First-principles data

GaAs in F-43m, Ti on Ga's site at the As core of the Lomer edge dislocation, Burgers vector 1/2⟨110⟩, line along ⟨110⟩, glide plane (001), core structure: 5/7 ring, one defect per 16.0 Å of line / r2SCAN (remark: not checked against measurements; the crystal between the cell's cores is strongly sheared) / charge transition level ε(+1/0) in the bulk, relative to the VBM 0.37 eV
cubic carborundum in F$\bar{4}$3m, O interstitial at the C-core 90° Shockley partial dislocation, Burgers vector 1/6⟨112⟩, line along ⟨110⟩, glide plane (111), core structure: glide set, with the double-period reconstruction, one defect per 12.3 Å of line / r2SCAN (remark: not checked against measurements) / (+2/+1) transition level above the bulk valence band maximum for the defect at the dislocation core 1.11 eV
cubic gallium monophosphide in F$\bar{4}$3m, Si_Ga at the P core of the 90° Shockley partial dislocation, Burgers vector 1/6⟨112⟩, line along ⟨110⟩, glide plane (111), core structure: glide set, with the double-period reconstruction, one defect per 15.4 Å of line / HSE06 on r²SCAN geometries (remark: not checked against measurements; includes the potential of a charged line, which depends on the cell) / (+1/-1) transition level above the bulk valence band maximum for the defect at the dislocation core 1.06 eV / (-1/-2) transition level above the bulk valence band maximum for the defect at the dislocation core 1.32 eV / (-2/-3) transition level above the bulk valence band maximum for the defect at the dislocation core 1.44 eV
cubic carbon in Fd$\bar{3}$m, Ge_C at the 60° perfect dislocation, Burgers vector 1/2⟨110⟩, line along ⟨110⟩, glide plane (111), core structure: glide set, with a 5/7 ring and its core atoms paired along the line, one defect per 10.1 Å of line / r2SCAN (remark: not checked against measurements) / (0/-1) transition level above the bulk valence band maximum for the defect at the dislocation core 2.85 eV
Si in Fd-3m, O on Si's site at the 90° Shockley partial, Burgers vector 1/6⟨112⟩, line along ⟨110⟩, glide plane (111), core structure: glide set, with the single-period reconstruction, one defect per 15.4 Å of line / r2SCAN (remark: not checked against measurements) / charge transition level ε(0/-1) in the bulk, relative to the VBM 0.55 eV
cubic indium monophosphide in F$\bar{4}$3m, Cu_In at the P-core Lomer edge dislocation, Burgers vector 1/2⟨110⟩, line along ⟨110⟩, glide plane (001), core structure: 5/7 ring, one defect per 16.7 Å of line / r2SCAN (remark: not checked against measurements; the crystal between the cell's cores is strongly sheared) / charge transition level ε(0/-1) in the bulk, relative to the VBM 0.20 eV / charge transition level ε(-1/-2) in the bulk, relative to the VBM 0.51 eV
CdTe in F-43m, interstitial Na at the Te core of the Frank partial of interstitial type, Burgers vector 1/3⟨111⟩, line along ⟨110⟩, fault plane (111), lowest core structure found, one defect per 18.5 Å of line / r2SCAN (remark: not checked against measurements; includes the potential of a charged line, which depends on the cell) / (+1/-1) transition level above the bulk valence band maximum for the defect at the dislocation core 0.75 eV
cubic aluminium arsenide in F$\bar{4}$3m, O_As at the Al core of the 30° Shockley partial dislocation, Burgers vector 1/6⟨112⟩, line along ⟨110⟩, glide plane (111), core structure: glide set, with its core atoms paired along the line, one defect per 16.1 Å of line / r2SCAN (remark: not checked against measurements; includes the potential of a charged line, which depends on the cell) / (+1/-1) transition level above the bulk valence band maximum for the defect at the dislocation core 1.24 eV
cubic aluminium antimonide in F$\bar{4}$3m, Fe_Al at the Sb core of the 30° Shockley partial dislocation, Burgers vector 1/6⟨112⟩, line along ⟨110⟩, glide plane (111), core structure: glide set, with its core atoms paired along the line, one defect per 17.5 Å of line / r2SCAN (remark: not checked against measurements) / charge transition level ε(0/-1) in the bulk, relative to the VBM 0.50 eV / charge transition level ε(-1/-2) in the bulk, relative to the VBM 1.43 eV
hexagonal aluminium nitride in P6$_{3}$mc, substitutional Ni on the Al site at a pure-edge threading dislocation (b = a), Burgers vector 1/3⟨11-20⟩, line along [0001], glide plane (1-100), core structure: 4 ring, one defect per 10.0 Å of line / r2SCAN (remark: not checked against measurements) / (+1/0) transition level above the bulk valence band maximum for the defect at the dislocation core 0.80 eV / (0/-1) transition level above the bulk valence band maximum for the defect at the dislocation core 1.63 eV / charge transition level ε(+1/0) in the bulk, relative to the VBM 0.08 eV / charge transition level ε(0/-1) in the bulk, relative to the VBM 2.02 eV / charge transition level ε(-1/-2) in the bulk, relative to the VBM 4.18 eV
cubic boron monophosphide in F$\bar{4}$3m, Ga_P at the B core of the 30° Shockley partial dislocation, Burgers vector 1/6⟨112⟩, line along ⟨110⟩, glide plane (111), core structure: glide set, with its core atoms paired along the line, one defect per 12.8 Å of line / HSE06 on r²SCAN geometries (remark: not checked against measurements) / charge transition level ε(-1/-2) in the bulk, relative to the VBM 1.30 eV